Calculated properties

| Formula | Symmetry | System | Functional | Remark | Result |
|---|---|---|---|---|---|
| hydroxylated monoclinic HfO$_{2}$ (001) with a bridging OH coverage of 7.6 per nm² | - | ordered monolayer of the aminosilane C16H37NSi (O-H* + R-SiMe2(NMe2) → O-SiMe2R* + HNMe2, R = dodecyl), coverage 2.53 molecules nm⁻², 2 per surface cell | BEEF-vdW on rev-vdW-DF2 geometries | not checked against measurements | energy of reaction per attached molecule starting from the unfunctionalised substrate and the gas (negative if downhill) -1.30 eV |
| monoclinic InGaZnO$_{4}$ | No. 10 | $\mathrm{W_{In}}$–$\mathrm{V_{Ga}}$ center, Ga and Zn ordered in rows, charge -1, spin 1/2, on the In site with 6 O at a mean 2.19 Å, about C1 symmetry, nucleus: In with 6 O at 2.13 to 2.31 Å, 3.34 Å from the atom with the most spin | PBEsol on HSE06 geometries | sensitive to the k-mesh | C$_{Q}$(¹¹⁵In) 239 MHz; integrated spin magnetization in the atom's Voronoi volume 0.025 electrons |
| a free-standing (-111) film of 6 cation layers cut from monoclinic (P21/c) ZrO2 | - | bare, doped with 1 Sn for Zr per 44 Å² cell, dopants in the outermost cation layer | r2SCAN on r2SCAN+rVV10 geometries | the same calculation in r2SCAN+rVV10 missed its lab check | segregation energy from the film's middle (negative if favorable) -0.316 eV per Sn |
| cleavage of the Si–O bond by aqueous H$_{2}$PO$_{4}$⁻ in the Si(OSiH$_{3}$)(OH)$_{2}$-OH cluster model of SiO$_{2}$ | - | associative pathway, 3 additional explicit waters, etchant concentration 1 mol/L | ωB97M-V/SMD//B3LYP-D4 | this method missed its lab check | G$_{rel}$ of the product complex (25 °C, reference: infinitely separated reactants) -0.8 kJ/mol |
| the reaction Rh(MeCp)(chd)* → Rh(chd)* + (MeCp)* on Rh(111) precovered with 5.7 NH per nm² | - | 1.57 nm² cell, chd: 1,3-cyclohexadiene | harmonic transition-state theory on r2SCAN+rVV10//rev-vdW-DF2 | the same calculation in rev-vdW-DF2 missed its lab check on clean surfaces' barriers; the barrier may be far too high, as the path may not begin at the reactant's lowest pose; DFT didn't follow the whole path; the slab's lower magnetic state isn't used; may be too fast, as any rise to the separated fragments isn't counted | 200 °C forward rate constant, log10(k/s⁻¹) -3.0; 300 °C forward rate constant, log10(k/s⁻¹) -0.4; 400 °C forward rate constant, log10(k/s⁻¹) 1.5; log10 of the reactive sticking coefficient at 300 °C, neglecting site blocking by the layer -9.1 |
| aqueous equilibrium [Cd(H$_{2}$O)$_{7}$]²⁺ + C$_{10}$H$_{12}$N$_{2}$O$_{8}$⁴⁻ ⇌ [Cd(C$_{10}$H$_{12}$N$_{2}$O$_{8}$)(H$_{2}$O)]²⁻ + 6 H$_{2}$O | - | ligand, in any protonation state: ethylenediaminetetraacetate | ωB97M-V/C-PCM//B3LYP-D4 with no outer waters | the same calculation in ωB97M-V/SMD missed its lab check | log10 of the association constant at 25 °C 53.8 |
| the transition state of the gas-phase protolysis Al(CH3O)(CH3)Cl + CH3OH → Al(CH3O)2Cl + CH4 | - | singlet path | ωB97X-D3(BJ) | - | unsigned imaginary frequency ν$_{i}$ 1345 cm^-1; Al–H distance for the extra bond between the two reactants 1.79 Å; Mayer bond order of the additional Al–H bond between the two reactants 0.16; net Hirshfeld charge on the first reactant moiety -0.04 e |
| CaMgSi$_{2}$O$_{6}$ (amorphous) | - | reaction Si-O + HF → Si-F + H-O of one molecule with one Si-O bond, for cleavage of one typical Si–O bond of length 1.67 Å, Si center bound to 4 O, departing O bound to 2 Si and 1 Ca, angles at O of 88° and 111° to the bond | r2SCAN on r2SCAN+rVV10 geometries | barely checked against measurements; a learned potential made the glass; other bonds change too; probably about 0.2 eV too low, to judge by coupled cluster on molecules; the search is unsure in glasses with a metal; includes the molecule's move from another atom, where it may react more easily | E$_{TS}$ − E(lowest state of the molecule beside the bond) 1.26 eV |
| amorphous In-Ga oxide (In:Ga = 2:1) | - | In atom (bonded to 5 O at 2.04 to 2.18 Å), defect-free, quenched sample 3 | LAK on r2SCAN geometries | such values missed their lab check, which had only other elements; a learned potential made the glass | QCC C_Q for In-115 248 MHz |
| OH/H$_{2}$O-terminated AlN(0001) (3:1, one adsorbate on each top Al atom) | - | Cl atom (bonded to Si; accepting an H bond from O; one of 2 alike) of intact adsorbed SiCl4, surface coverage 1.00 nm⁻² | r2SCAN ΔSCF on r2SCAN+rVV10 geometries | its lab check passed, but had no case like this; the slab has an unscreened polarization field; the surface is metastable, as it has a lower form; partly dissociated, with a bond stretched by over 18%; the slab's own field lowers the top's lines by roughly 0.55 eV against the substrate's; a bond of the surface opens | Cl 2p3/2 core-level binding energy (CLBE, from the surface's pre-adsorption vacuum level, aligned to one measured peak) 204.20 eV |
| wurtzite ZnO | - | $\mathrm{Cu_{Zn}}$–$\mathrm{Na_{Zn}}$ center, charge 0, spin 1, about Cs symmetry, nucleus: Zn with 4 O at 1.96 to 1.97 Å, 3.25 Å from the atom with the most spin, mean of 2 alike | HSE06 hybrid DFT | - | ⁶⁷Zn electric quadrupole coupling e²qQ/h 6.86 MHz; EFG asymmetry parameter η 0.83; integrated spin magnetization in the atom's Voronoi volume 0.005 electrons; s-orbital spin population in the atom's PAW sphere -0.002 electrons; N$_{d}$↑ − N$_{d}$↓ in the atom's PAW sphere 0.007 electrons |
| the aqueous cleavage of the Ge-Ge bond of GeH-Ge at a corner of a ten-atom cage cut from germanium and capped with H, as on a (111) face (a cluster model of germanium) by HF2⁻ | - | 3 further explicit waters, etchant at 1 mol/L, direct path with no adduct | B3LYP-D4/C-PCM | this method missed its lab check; rough, as its top isn't a saddle; ωB97M-V's barriers for Ge and SiGe are far above those from measured etch rates | Gibbs free energy increase at 25 °C between the two points that define the ωB97M-V barrier 165.6 kJ/mol |
| gaseous Mo(NtBu)2Cl2 | - | name: bis(tert-butylimido)dichloromolybdenum | binary-encounter-Bethe (BEB) theory on G0W0 levels//ωB97X-D3(BJ) | not checked against measurements | total EI cross section (70 eV) 39.0 Å²; total EI cross section (100 eV) 37.9 Å²; total EI cross section (200 eV) 29.8 Å²; total EI cross section (500 eV) 17.4 Å²; total EI cross section (1000 eV) 10.5 Å² |
| HF* + * → F* + H* on Al/Ru-terminated RuAl(110), with * a surface site | - | - | rev-vdW-DF2 | not checked against measurements | reaction energy at infinite separation of the adsorbed species -1.26 eV |
| slab model of the monoclinic Hf$_{0.5}$Zr$_{0.5}$O$_{2}$ (111) surface (P21/c, free-standing, 6 cation layers) | - | Hf and Zr in alternate planes, bare, doped with 2 Gd for Hf and 1 O vacancy per 49 Å² cell, dopants in the middle layers | PBEsol on r2SCAN+rVV10 geometries | not checked against measurements | energy of solution of bixbyite Gd$_{2}$O$_{3}$ with formation of monoclinic HfO$_{2}$ 0.632 eV per Gd; abs. change in face-to-face E$_{vac}$ offset (doped vs. undoped) 0.23 eV |
| zincblende GaSb | No. 216 | $\mathrm{Co_{Ga}}$ center, lowest formation energy configuration for each q | r2SCAN meta-GGA | not checked against measurements | relaxation volume at charge -1, Fermi level at the top of the valence band -7.9 Å3; relaxation volume (charge state -1, electron reservoir at the CBM) -30.5 Å3; strain derivative of the defect formation energy, dE_f/dε, for biaxial tension in the (001) plane, q = -1, E$_{F}$ at the VBM 30 meV/%; linear coefficient of E$_{f}$(ε) for uniaxial stress in the [110] direction, ε > 0 in tension, charge state -1, ε$_{F}$ at the VBM 15 meV/% |